First-principles data

Task: estimate the r2SCAN result for TaVWRu (F-43m).
Answer: elastic constant C11 487 GPa, elastic constant C12 152 GPa and elastic constant C44 100 GPa

Q: What does r2SCAN give for half-Heusler HfPtGe (F-43m)?
A: The shear modulus is 67.9 GPa, the Young's modulus is 179 GPa, the Poisson ratio is 0.32, the volumetric mass density is 12.8 g cm⁻³, the bulk modulus is 164 GPa and the elastic anisotropy (universal index) is 0.41.